According to optB88-vdW//rev-vdW-DF2, the reaction Ti(HN(CH3)2)(NH2)(Cp)* → Ti(NH2)(Cp)* + HN(CH3)2* on N/Ti-terminated TiN(100) (remark: this method puts whole depositions too far uphill) has a reaction energy relative to isolated adsorbed species, without coadsorbate interactions of -0.41 eV.
At the r2SCAN level, an O atom (bonded to 2 In, 1 Ga and 1 Zn; 3.56 Å from the defect) at interstitial H (charge -1; as H on metal; nearest metals Zn at 1.5 Å, Ga at 2.1 Å, In at 3.3 Å, Zn at 3.4 Å and Ga at 3.5 Å) in amorphous mixed oxide of indium, gallium and zinc in the atomic proportions 1:2:1 (remark: such values missed their lab check; a learned potential made the glass; usually not the lowest form at this charge; includes a lasting rearrangement of the glass; the sign means little, as η is near 1) shows a ¹⁷O NMR quadrupolar coupling parameter C_Q of 3.13 MHz and an EFG asymmetry parameter η of 0.96.
According to HSE06, Se_W defect in a free-standing 2H-WSe$_{2}$ monolayer (remark: may be a broken-symmetry spin state; such sites, shapes and spins missed their lab check) has a total magnetic moment (spin only) in charge state 0 of 0.0 μB.
At the scalar-relativistic r2SCAN level, the Cu + Ba system (two neutral atoms in free space) (lowest of the calculated electronic states) shows an E$_{HOMO}$ at R = 0.3 Å of -2.68 eV, an E$_{HOMO}$ at R = 0.35 Å of -2.76 eV, an E$_{HOMO}$ at R = 0.4 Å of -2.13 eV, an E$_{HOMO}$ at R = 0.45 Å of -3.29 eV, an E$_{HOMO}$ at R = 0.5 Å of -3.28 eV and an E$_{HOMO}$ at R = 0.6 Å of -2.66 eV.
According to HSE06 on r2SCAN geometries, an O atom (bonded to 4 In; to 3 In without the defect; 3.62 Å from the defect) at interstitial H (charge -1; as a hydroxyl; nearest metals In at 2.6 Å, Ga at 2.6 Å, Ga at 2.8 Å, In at 2.8 Å and In at 3.1 Å) in amorphous mixed oxide of indium, gallium and zinc in the atomic proportions 10:1:1 (remark: such values missed their lab check; a learned potential made the glass; it may ionize in a larger cell; metals trap two of the electrons, and in HSE06 such forms are almost never as stable as charge +1; includes a lasting rearrangement of the glass) has a ¹⁷O NMR quadrupolar coupling parameter C_Q of -3.59 MHz.
According to DD-RSH-CAM, interstitial Ta (Ta$_{i}$) in zinc-blende CdS (remark: a lower state may be missing; this method missed its lab check on levels) has a zero-phonon transition energy for hole capture by the q = +3 defect of 1.34 eV, a relaxation energy for hole capture in charge state +3 of 0.70 eV, a mean phonon energy ħω for hole capture at q = +3 of 38 meV, a lower limit on the Huang–Rhys factor for hole capture by a center of charge +3 of 18.4, a classical activation energy for non-radiative capture of a hole by the defect with charge +3 of 0.15 eV and an emission maximum assuming radiative hole capture by a center of charge +3 of 0.64 eV.
At the rev-vdW-DF2 level, the elementary step *AlI → *Al + *I on Mo(321) (remark: this method puts whole depositions too far uphill) shows a reaction energy relative to isolated adsorbed species, without coadsorbate interactions of -0.37 eV.
According to r2SCAN on r2SCAN+rVV10 geometries, a surface Ru atom (bonded to 6 Al and 4 Ru, and to C and Si of the adsorbate; 0.3 Å above the adsorbate-free surface's top heavy atom) beside reacted SiMe3F (split into C2H6FSi (on Ru) and CH3 (on Ru)) on bare RuAl(110) (coverage 1.00 per nm²) (remark: other products may be lower) has a ground-state partial charge on Ru from Bader analysis of -1.50 e and a q$_{Bader}$(Ru) with the core hole (hole charge included) of -1.44 e.
At the rev-vdW-DF2//r2SCAN+rVV10 level, the removal of one surface atom as NiI2(g) on initially bare NiAl(110), after adsorbing 4.3 I per nm² (0.92 nm² cell) (remark: not checked against measurements; an upper bound) shows an energy of removal at the most favourable site found, using surface ligands where any are needed of 5.19 eV.
At the PBEsol on HSE06 geometries level, the model's only Si atom bonded to three C and one H in the 4H-SiC in a stack of SiO$_{2}$/4H-SiC structure (polar faces) after nitridation (remark: atoms' shifts narrowly missed their lab check; one small model of the interface; the frozen core made Si's shifts 12% too large in test molecules) shows an initial-state Si 2p binding-energy shift (relative to the mean line inside the 4H-SiC) of -0.26 eV.
According to r2SCAN+rVV10, the etch reaction HfF4(s) + HI(g) → HfF3I(g) + HF(g) of solid HfF$_{4}$ [C2/c] has an energy change of the overall reaction per etched atom of 3.04 eV.
According to r2SCAN on rescaled PBEsol geometries, (110) cleavage with Sn replacing Fe atoms at the fracture plane in cubic Fe [Im$\bar{3}$m] (4.55 Sn atoms/nm² (1 per 4 primitive surface cells), charge-neutral supercell, cleaved between atomic layers 1.97 Å apart) (remark: the same calculation in PBEsol missed its lab check) has a change in relaxed cleavage energy per tin atom (energy of segregation from the crystal to the cleaved surface, negative means embrittlement) of -2.02 eV and a relative change in relaxed work of separation with respect to the pure crystal of -27.5 %.
At the harmonic transition-state theory on r2SCAN+rVV10//rev-vdW-DF2 level, the reaction Ru(chd)(CO)2* → Ru(chd)(CO)* + CO* on Ru/Si-terminated CsCl-type RuSi(110) (chd: 1,3-cyclohexadiene) (remark: the same calculation in rev-vdW-DF2 missed its lab check on barriers) shows a log10 of the forward rate constant in s⁻¹ at 200 °C of 10.6, a log10 of the forward rate constant in s⁻¹ at 300 °C of 10.9, a log10 of the forward rate constant in s⁻¹ at 400 °C of 11.1 and a log10 of the backward rate constant in site⁻¹ s⁻¹ at 300 °C and unit coverages of 6.6.
At the r2SCAN+rVV10 level, the reaction Si-CH3 + HCl → Si-Cl + CH4 of one molecule with one Si-CH3 bond in carbon-doped oxide (SiCOH) with one CH3 for every three Si (amorphous Si$_{30}$C$_{10}$O$_{55}$H$_{30}$ model) (one representative 1.83 Å Si–C bond, first shell of attacked Si: 3 O + 1 C, of leaving C: 3 H + 1 Si at 110°, 110° and 112° from the bond, values for the reacted structure) (remark: the glass is a bond-switching model) shows a Bader effective charge of the Si being attacked of 3.20 e and a Bader charge q of the Cl from the incoming molecule of -0.76 e.
At the PBEsol on HSE06 geometries level, an Al atom occupying a Si lattice site (AlSi) in 4H-SiC (4H polytype, charge 0, spin 1/2, on the hexagonal site of Si, about C1 symmetry, nucleus: C with 3 Si at 1.85 to 1.86 Å and 1 Al at 2.01 Å, with the most spin) (remark: the cell is far too small for this state; sensitive to the k-mesh; rough, as it's sensitive to the k-mesh) shows a carbon-13 contact hyperfine coupling of 3.94 MHz and a dipolar ¹³C hyperfine coupling constant T (A∥ = a$_{iso}$ + 2T) of 6.97 MHz.
At the r2SCAN+rVV10 level, Ruddlesden-Popper Sr3Ti2O7 with 1 Ca for Sr in 2 formula units (stress-free, space group P1) (remark: not checked against measurements) shows an average Sr bond length of 2.678 angstrom, a shortest Sr–X bond (X = any bonded atom) of 2.421 angstrom, an effective number of neighbours coordinating strontium of 9.7, a maximum deviation of strontium from its ideal crystallographic position of 0.05 angstrom, an average Ca bond length of 2.532 angstrom and a shortest Ca–X bond (X = any bonded atom) of 2.407 angstrom.
At the r2SCAN+rVV10 level, the reaction Si-Si + HCl → Si-Cl + H-Si of one molecule with one Si-Si bond in hydrogenated amorphous silicon carbide (SiC:H) with 42% H (modelled as Si40C44H60) (at one 2.4 Å bond picked for a low transition state, with the attacked Si bonded to 3 C and 1 Si, and the leaving Si to 3 C and 1 Si at angles of 96°, 101° and 118° to the bond, at the transition state) (remark: the glass is a bond-switching model) shows a Bader effective charge of the Si being attacked of 2.44 e, a Bader charge on the leaving Si atom of 2.30 e, a Bader charge q of the Cl from the incoming molecule of -0.57 e and a Bader charge on the transferred H atom of -0.23 e.
According to r2SCAN, an In atom (with a share of the trapped electrons; neighbours O at 2.09, 2.31, 2.34, 2.48 and 2.59 Å; nearest metal In at 3.18 Å; 1.75 Å from the defect) at an O vacancy (charge 0; the missing O was bonded to 2 In and 1 Ga; nearest metals In at 1.6 Å, In at 1.8 Å, In at 2.7 Å, Ga at 2.8 Å and Ga at 3.4 Å) in amorphous In-Ga-Zn oxide (In:Ga:Zn = 2:1:1) (remark: such values missed their lab check, which had only other elements; a learned potential made the glass) has a ¹¹⁵In nuclear quadrupole coupling constant (C_Q) of -372 MHz and an EFG asymmetry parameter η of 0.46.
At the RPBE//r2SCAN+rVV10 level, the removal of one surface atom as AlO(g) on O-adsorbed Al(110) (θ = 26.7 O/nm², initially adsorbate-free surface) (lateral cell area of 0.90 nm²) (remark: not checked against measurements; a rebuilt layer, which a real surface needn't reach; an upper bound) shows an energy of removal at the most favourable site found, using surface ligands where any are needed of 6.47 eV.
According to PBEsol ΔSCF on r2SCAN+rVV10 geometries, a C atom (in C2H5; bonded to 3 H and C, and to W of the surface) of reacted ZnEt2 (split into C2H5Zn (on W) and C2H5 (on W)) on bare W(110) slab (coverage 0.88 × 10¹⁴ cm⁻²) (remark: not checked against measurements; other products may be lower) has a C 1s CLS (reference: C bonded to 3 H and C in gas-phase Et2Zn, work function φ of the adsorbate-free surface added) of -0.52 eV.
According to r2SCAN+rVV10, RuO4 adsorbed on a full inhibitor layer of (dimethylamino)dimethyl(octyl)silane (bound by SiMe2(nOct)(NMe2) → SiC12H28N* + ½ H2; 1.3 per nm²), less one molecule per cell, on bare Cu(111) (1.48 nm² cell) has a shortest adsorbate–surface O–Cu distance (O of the adsorbate, Cu of the surface) of 1.97 angstrom, a vertical distance of the precursor's Ru above the undisturbed layer's highest heavy atom of -2.2 angstrom and a sum of the Bader net atomic charges over the adsorbed molecule of -2.07 e.
According to HSE06, In migration by the interstitial mechanism in hexagonal La2O3 [P-3m1] (path: the lowest for long-range travel within one plane, charge +1) (remark: not checked against measurements) has a diffusion energy barrier of 0.64 eV.
According to PBE0-D3(BJ)//ωB97X-D3(BJ), the RuCl2⁺ + Cl + 2e⁻ channel in electron ionization of gaseous RuCl3 (remark: not checked against measurements) has an E$_{th}$ (thermochemical, 0 K) of 12.09 eV.
At the r2SCAN+rVV10 level, an orthorhombic (Pca2_1) Hf$_{0.5}$Zr$_{0.5}$O$_{2}$(001) ferroelectric capacitor with Mo(110) electrodes at zero bias (8 cation planes thick, ordered alloy, bcc Mo strained to fit the film, abrupt single-domain model, polarization counted from cubic fluorite, with 1/2 N added for each outermost cation at its top interface, polarized toward the top interface, at the interface that the polarization points away from) (remark: not checked against measurements) shows a number of contacts from film O to electrode Mo, normalized by interface area of 18.9 per nm², a min. contact length (film O to electrode Mo) of 2.07 angstrom, an interatomic distance averaged over O(film)···Mo(electrode) contacts of 2.19 angstrom, a number of contacts from film Hf to electrode Mo, normalized by interface area of 12.6 per nm², a min. contact length (film Hf to electrode Mo) of 2.94 angstrom and an interatomic distance averaged over Hf(film)···Mo(electrode) contacts of 3.42 angstrom.